r²SCAN on HSE06 geometries run on monoclinic hafnium oxide [P2₁/c, #14], Lu–Ti complex (Lu_Hf–Ti_Hf), 0 charge state, S = 1/2, symmetry close to C1 finished: total spin population on the Hf atoms = -0.03 electrons, total spin population on the Lu atoms = 0.00 electrons, total spin population on the O atoms = 1.06 electrons, total spin population on the Ti atoms = -0.03 electrons